Simulation summary

Compound	Symmetry	Case	Theory	Result
PbSn2ZnTe4	P4mm	at 2 GPa	r2SCAN meta-GGA	density of states within about 0.2 eV of the Fermi level 0.164 states/eV per atom
RbMg4Sb3	P4/mmm	-	AM05	hole mass (harmonic mean over directions) 0.543 m_e; shear modulus (Hill average) 11.43 GPa; Young's modulus (Hill average) 29.02 GPa; elastic constant C11 59.07 GPa; elastic constant C12 8.37 GPa